Computed values

At the DFT-PBEsol level, Heusler FeCo$_2$Ge (-3% biaxial (110) strain at constant perpendicular cell length) shows a mean magnitude of the group velocity on the Fermi surface of 2.126 10⁵ m/s, a spin polarization near the Fermi level of -68.81 %, a largest on-site spin moment of 2.675 μ_B, an energy difference ΔE with respect to the unstrained lattice of 34.47 meV atom⁻¹ and a direction-averaged in-plane stress σ$_{ip}$ (positive for tension) of -17.09 GPa.
According to DFT-HSE06, rhombohedral Au$_2$AgSn [R3m] (remark: doubtful) has a mean magnitude of the group velocity on the Fermi surface of 11.47 10⁵ m/s.